Task: estimate the SevenNet-l3i5 (machine-learned potential) result for ordered CaInI₁.₅Cl₁.₅ in Cm, No. 8.
Answer: Voigt–Reuss–Hill shear modulus 6.80 GPa, VRH-averaged elastic modulus E 16.93 GPa, highest Γ-point phonon frequency of the simulation cell 198.8 cm^-1, alloy formation enthalpy from the Cmcm parent compounds CaInCl₃ and CaInI₃ 0.216 meV/atom, νH 0.244 and longitudinal wave speed cL in a polycrystal 2.345 km/s

Task: estimate the r²SCAN result for Mg2CdZnTe4 in I-42m.
Answer: lowest ω_opt(Γ) (< 0 if imaginary) 49.72 cm^-1, κl,avg (300 K) 6.651 W/(m·K), lattice thermal conductivity perpendicular to the c axis at 300 K 6.852 W/(m·K) and isotopically pure lattice thermal conductivity κ_pure at 300 K, averaged over x, y and z 6.838 W/(m·K)